First-principles data

* RhSrGe3 [Cmmm]: r²SCAN shear modulus μ 40 GPa, elastic modulus 103 GPa
* Ga16La8O35Se [C2/m]: r2SCANh atomic volume 13 Å^3/atom
* ordered Cd0.5Zn0.5S [Pna21]: r²SCAN ρ_calc 4.50 g cm⁻³, formation energy ΔEcp relative to the most competing phases 6 meV atom⁻¹
* GeSi2N4(10-10) surface [P63/m]: r²SCAN surface energy γ 1.7 J m⁻²
* Au4Pt10W [C2/m]: r²SCAN bulk modulus 234 GPa
* Au4Ti4N3 [R-3m]: r2SCAN, harmonic minimum optical phonon frequency at q = 0 (r2SCAN, imaginary given as negative) 36 1/cm, highest Γ-point phonon frequency without LO-TO splitting (r2SCAN) 588 1/cm, lowest cell-doubling phonon frequency (r2SCAN, negative if imaginary) 18 1/cm, phonon ω_min (r2SCAN, negative if imaginary, else 0) 0 1/cm, max. phonon freq. (r2SCAN) 608 1/cm, phonon DOS centroid (r2SCAN) 274 1/cm
* Cd3Cs2S4 [Ibam]: r²SCAN ρ_calc 4.52 g cm⁻³, formation energy ΔEcp relative to the most competing phases -37 meV atom⁻¹, cohesive energy (E_coh) 2.89 eV atom⁻¹
* ZnOsSi [Fdd2]: DD-r2SCANH with spin-orbit coupling DD-r²SCANH direct–fundamental gap difference Eg,dir − Eg 0.16 eV
* Ti12Zn8N9(0001) surface [P-3]: r²SCAN (remark: on (0001), next to Zn) energy barrier for dissociating gaseous H2 on the surface (r²SCAN) 1.44 eV, r2SCAN TS energy for H2 dissociation relative to the gas-phase molecule and clean surface 1.44 eV, r2SCAN energy of H2 fragments coadsorbed on neighboring sites 0.29 eV
* PdFe [P-3m1]: r²SCAN ρ_calc 9.83 g cm⁻³, cohesive energy (E_coh) 4.46 eV atom⁻¹, D(EF) 0.485 per eV per atom
* PaLuO4 [C2/m]: HSE calculated energy gap 4.5 eV
* W2VO6(211) surface [P42/mnm]: r²SCAN surface energy γ 1.6 J m⁻²